We ran transition-state theory on r2SCAN+rVV10 on one N2 molecule in BSG dielectric containing four boron atoms per 15 silicon atoms (represented by Si30B8O72) (at one cell's bottleneck, in a ring of 8 Si, 2 B and 10 O atoms, centred 1.86 Å from the nearest atom of the undisturbed glass, closest contact N to O 2.54 Å) (remark: not checked against measurements; the glass is a bond-switching model; may hold only below about 10^5 Pa; uncertain by an order of magnitude or more; a real film may be far more permeable) and found that its log10 of that cell's dilute-gas permeability in mol/(m s Pa) at 25 °C is -33.8.